With PBE with harmonic solubility and trapping, we obtain for H in Rh–2000 ppm Ir at 150 °C and −1.5 GPa (remark: positive pressure is hydrostatic tension) a log10 of the apparent Sieverts' constant in mol/(m³ Pa^½) of -3.26.